Computed values

With LDA, we obtain for the (101) surface of Mg4SiGe (P4/mmm) (14.5 Å film) a ⟨dNN⟩ of 2.691 Å, a slab thickness between the outermost nuclei of 12.34 Å and a shortest nearest-neighbor distance of 2.649 Å.
Calculations on the point defect Ag_Sn^0 in orthorhombic Ag3Sn (32-atom supercell, Ag-rich conditions) with PBEsol (remark: doubtful: it includes the strain energy of another functional's geometry) yield an E_f of 0.40 eV.
Calculations on monoclinic GaAl2PAs2 (Cm) with r²SCAN yield a heat of formation of -0.60 eV/atom.
Calculations on a (001)-cut slab of SnO2 (tin dioxide) (~8 Å thick, outermost O replaced by Se) with PBE yield a CBM depth below vacuum of 5.23 eV.